{"compound": "Mg2SiGeN4", "space_group": "Pc", "system": "+1.5% (010) biaxial strain", "method": "MACE-MPA-0 (machine-learned potential)", "mean atomic volume [A^3/atom]": 11.7}
{"compound": "RuB4", "space_group": "Pnnm", "system": "+2.4% [100] uniaxial strain, lateral dimensions fixed", "method": "PBEsol", "mean density of states in a window of roughly ±0.2 eV centred on EF [states/eV per atom]": 0.266}
{"compound": "Ge7Si5", "space_group": "P3m1", "system": "-1.5% (10-10) biaxial strain", "method": "PBEsol", "mean atomic volume [A^3/atom]": 21.2}
{"compound": "KMg2Ga", "space_group": "F-43m", "method": "r2SCAN", "ΔEf [eV per atom]": 0.20}